Q: What does r2SCAN give for Sn3Cu2Ag (space group R-3c)?
A: The electronic density of states near the Fermi level (within about 0.4 eV) is 0.335 states/eV per atom and the energy of mixing ΔE_mix (reference states: SnCu and SnAg, both in space group P63/mmc) is 27.53 meV per atom.

Task: estimate the HSE06 result for a Pt_Ir center (site 1 of 2) in Sc2Ir3Rh3B4 (space group P2/m, #10) (1 out of 6).
Answer: electronic density of states near the Fermi level (within about 0.4 eV) 0.245 states/eV per atom